Simulation summary

Crystal	Space group	System	Theory	Result
CaF2	Fm-3m	Au on Ca's site	r2SCAN meta-GGA	d_min(Au–F), q = +3 1.95 Å; off-center displacement of Au (charge state +3) 0.01 Å; d_min(Au–F), q = 0 2.19 Å; off-center displacement of Au (charge state 0) 0.00 Å; d_min(Au–F), q = -3 2.81 Å; off-center displacement of Au (charge state -3) 1.18 Å
initially adsorbate-free Cu(111) slab with H added at an areal density of 1.5 nm⁻²	-	recoil ejection of CuH from the surface, kick along the outward normal to the group CuH as a whole with ligands that it shared with its neighbours, which has 9 Cu-Cu and 2 H-Cu bonds to the surface and whose Cu lies 0.96 Å below the highest atom, 0.66 nm² cell at 0 K	r2SCAN meta-GGA	mean d_Cu-Cu to the surface prior to the kick 2.53 Å; mean H-Cu bond length between it and the substrate before the kick 1.73 Å; initial Cu-H bond length within the group 1.74 Å; Q_Bader(group) before recoil -0.20 e; Bader charge on the kicked Cu atom before the kick 0.07 e; mean Bader charge on the bonded Cu neighbors before the kick 0.01 e